At the r²SCAN level, monoclinic lithium tetrachlorogallate (LiGaCl4) (P21/c) shows an elastic shear modulus of 6.6 GPa, a Young's modulus E of 16.3 GPa, a transverse contraction ratio of 0.23, a calculated density of 2.45 g/cm3, a B of 9.2 GPa and an elastic anisotropy (universal index) of 0.70.
According to r²SCAN, YSc11 (P6/mmm) has a distance between nearest scandium atoms of 3.04 Å and a distance between nearest yttrium atoms of 3.24 Å.
At the r²SCAN level, triclinic magnesium pyroborate (Mg2B2O5) (P-1) shows an energy above the ground-state hull of 0.0 meV per atom, a cohesive energy (E_coh) of 6.18 eV/atom and a calculated density of 2.92 g/cm3. Measurements on Mg2B2O5 (P-1) find a density of 2.92 g/cm³ (triclinic).
According to r²SCAN, Fe2CoSi (Pmmm) has a λ_dip (reflectance) of 490 nm and a reflectance at the local minimum of the reflection spectrum of 49 %.
At the r²SCAN+rVV10 level, rhombohedral Rb3NpPu3Te8 (R-3m) shows a mean atomic volume of 41 Å³/atom.
At the r²SCAN level, Sc2ZrNi9 (P63/mmc) shows a Sc-site Vzz of 0.21 ×10²¹ V/m², a Sc-site field-gradient asymmetry parameter of 0.00, a modulus of the scandium nuclear quadrupole coupling e²Qq/h of 1.10 MHz, a highest nuclear quadrupole resonance frequency of scandium of 0.236 MHz, a Zr-site Vzz of 7.86 ×10²¹ V/m² and a Zr-site field-gradient asymmetry parameter of 0.00.
At the r²SCAN level, orthorhombic Sr2Pt5Au5 (Pmmm) shows a DOS at the Fermi level (SOC included) of 0.42 per eV per atom.
According to r²SCAN+rVV10, Ag4AuBr5 (R3m) has an average QTAIM charge of Ag of 0.49 e, an average QTAIM charge of Au of 0.25 e and an average QTAIM charge of Br of -0.44 e.
According to r²SCAN, BiP2O7 (P21/c) has a Fermi-level DOS projected onto Bi 6s orbitals (per eV per Bi atom) of 0.46, a Fermi-level DOS projected onto Bi 6p orbitals (per eV per Bi atom) of 0.013, a Fermi-level DOS projected onto P 3p orbitals (per eV per P atom) of 0.018 and a Fermi-level DOS projected onto O 2p orbitals (per eV per O atom) of 0.19.
According to r²SCAN+rVV10, monoclinic AgHI (C2/m) has a mean atomic volume of 26 Å³/atom.
According to r²SCAN+rVV10, the 119Sn Mössbauer effect in trigonal cesium hexahydroperoxostannate (Cs2SnO12H6) (P-3) has a Sn isomer shift δ (vs. CaSnO3 or SnO2) of 0.52 mm/s, a quadrupole splitting ΔEQ of Sn of 0.06 mm/s, a Sn-site Vzz of -0.68 ×10²¹ V/m² and a Sn-site field-gradient asymmetry parameter of 0.00.
At the r²SCAN shifted to the HSE06 gap level, monoclinic LiCuSnO4 (C2/m) shows a refractive index n for 589 nm light polarised nearly normal to the b–c plane of 2.26, a refractive index n along [010] at λ = 589 nm of 2.39 and a refractive index (589 nm, 5° from c) of 2.62.
According to r²SCAN+U, monoclinic Mo2O4(SO4) (P21) has an E_form of -1.8 eV/atom.
At the r²SCAN level, V3AuN (Imma) shows a magnetization M of 0.0 μB per atom.
According to r²SCAN+rVV10, monoclinic ordered Rb0.4Na0.6I (C2/m) has an E_form of -1.5 eV/atom.
According to r²SCAN, orthorhombic Ti4Mn3Ga (Pmmm) has an average QTAIM charge of Ti of 1.09 e, an average QTAIM charge of Mn of -1.06 e and an average QTAIM charge of Ga of -1.17 e.
According to r²SCAN, CrFe3Rh4 (P4/mmm) has an E_form of -0.2 eV/atom.
At the r²SCAN level, orthorhombic Mn2Pt5Ge (Pbam) shows a mean atomic volume of 15 Å³/atom.
According to r²SCAN+U, monoclinic BiVO3F (P21/c) has a magnetic moment on the vanadium atom of 0.74 μ_B.
At the r²SCAN level, monoclinic Mg3NiSi3 (C2/m) shows an interband ε2 at 3 eV of 21 and an interband ε2 at 5 eV of 8.5.
According to r²SCAN+rVV10, monoclinic Ca2YHfBi4 (P2/m) has a ρλ product along the least favorable axis of 70.3 ×10⁻¹⁶ Ω m².
At the GW (G0W0@r²SCAN) level, baryte (barium sulfate) shows a computed min. direct gap of 9.62 eV, a quasiparticle weight at the valence band maximum of 0.81, a QP weight at the CBM of 0.87, a computed E_gap with SO coupling of 9.59 eV and a computed min. direct gap (incl. SOC) of 9.62 eV.
According to r²SCAN, rhombohedral Sc2MgCo9 (R-3m) has a Fermi-level DOS projected onto Sc 3d orbitals (per eV per Sc atom) of 0.45 and a Fermi-level DOS projected onto Co 3d orbitals (per eV per Co atom) of 0.80.
According to r²SCAN, orthorhombic Cu5Al2Si (Pbam) has an Al-site Vzz of -0.51 ×10²¹ V/m², an Al-site field-gradient asymmetry parameter of 0.86, a modulus of the aluminum nuclear quadrupole coupling e²Qq/h of 1.80 MHz, a highest nuclear quadrupole resonance frequency of aluminum of 0.487 MHz, a Si-site Vzz of 1.57 ×10²¹ V/m² and a Si-site field-gradient asymmetry parameter of 0.27.